First-principles data

[DFT-LDA] rutile-type silicon(IV) oxide, (100)-oriented surface, 8.5 Å film: valence band maximum below the vacuum level = 9.13 eV; vs experiment: SiO2 (amorphous): ionisation energy 9.4 eV
[AM05] TiGeSi (space group F222) (remark: doubtful: it includes the strain energy of another functional's geometry): E_form = -0.58 eV per atom